## Ni3C [P6322]
r2SCAN results
mean atomic volume: 9.6 Å³/atom

## MnNi₅Sb [P4/mmm, no. 123]
r2SCAN results
mean atomic volume: 13.1 Å³/atom